Simulation summary

slab model of the monoclinic Hf0.5Zr0.5O2 (001) surface (P21/c, free-standing, 6 cation layers), 2×1 cell with Hf and Zr in alternating planes, unpassivated surfaces, 2 Ga replacing Hf and 1 O vacancy per 53-Å² cell, dopants centrally placed | PBEsol on r2SCAN+rVV10 geometries (remark: not checked against measurements; the doped film is only metastable) | ΔE_sol per Ga, β-Ga2O3 → m-HfO2 0.804 eV per Ga
Pca2_1 ZrO2 (001) slab in vacuum (6 cation layers), polar axis along c, 1×2 cell of 53 Å² with 2 Ga on Zr sites in the middle layers, 1 O vacancy, and 2 each of OH⁻ added on the positive face and H⁺ on the negative face | r2SCAN+rVV10 (remark: not checked against measurements; the doped film is only metastable; includes a rearrangement of a face) | ΔE_sol per Ga, β-Ga2O3 → m-ZrO2 0.835 eV per Ga